{"compound": "α-cristobalite SiO2(101) with 4.9 single silanols per nm²", "system": "band of the O-H stretch of hydrogen-bonded OH bonded to Ge (mixed with the O-H stretch of hydrogen-bonded OH bonded to Si; the lower in wavenumber of 2 such; one mode per cell) at the reacting site before the step Ge-O-H* + Hf(NMe2)4 → Ge-O-Hf(NMe2)3* + HNMe2 (earlier: GeCl4 binds at O-H and loses Cl as HCl, then H2O replaces the grafted group's Cl with OH, releasing HCl (three times)), 1.6 nm² cell", "method": "r2SCAN+rVV10", "remark": "not checked against measurements", "IR intensity per cell with the field normal to the surface [km/mol]": 11}